Computed values

MgGa2O4 (R3m) | HSE06 | formation energy -2.26 eV/atom
ScAl2SiNO (R-3m) | r2SCAN | density 3.215 g/cm³ | mean distance to the nearest neighbour 2.070 Å | lattice constant a 3.212 Å | lattice constant c 54.47 Å | mean distance from the Si site to its 3 nearest neighbours 2.480 Å
As4Te3 (R-3m) | r2SCAN+D3(BJ) | density 6.344 g/cm³ | mean distance to the nearest neighbour 2.772 Å | lattice constant a 3.986 Å | lattice constant c 38.95 Å | mean distance from the Te site to its first shell of neighbours 2.887 Å
CoPtNi3Al5 (I4mm) | MACE-MPA-0 (machine-learned potential) | volume 12.4 Å³/atom
C4H6N4O3Se2 (P-1), at 3 GPa | HSE06+D3 | calculated smallest direct gap 4.000 eV
Ta2Pt3 (P3m1), at 12 GPa | PET-OMat-S (machine-learned potential) | volume 15.8 Å³/atom
H5NCl2 (Imm2), +3.6% shear strain between [010] and [001] | LDA (remark: doubtful) | hole mass (harmonic mean over directions) 1.957 m_e
Ag2ZnSiSSe3 (Cm), +2.4% biaxial strain in the (001) plane | mTASK | calculated band gap 2.16 eV
NaCuSe (P63/mmc) | WC | formation energy -0.59 eV/atom
Ti2RuNi2Si5 (I4mm), I4mm order with 56% unlike pairs | HSEsol | density of states within about 0.4 eV of the Fermi level 0.342 states/eV per atom
Hf4Si5Ge3 (Cm) | r2SCAN | mean distance from the Hf site to its 10 nearest neighbours 2.819 Å
PtFeP2 (P21/m) | PET-OMat-S (machine-learned potential) | lowest optical phonon at the zone centre (negative if imaginary) 10.27 cm⁻¹
Ag5GaAs (P4/mmm) | r2SCAN | calculated band gap 0.00 eV
Mn6CAs2 (P-31m), at 10 GPa | PBEsol | transverse speed of sound in a polycrystal 2.701 km/s | elastic Debye temperature 406.1 K
LuFeSi (P-62m) | r2SCAN | calculated band gap 0.00 eV
ZrMoSi4C6 (Pmm2) | MACE-MPA-0 (machine-learned potential) | volume 11.7 Å³/atom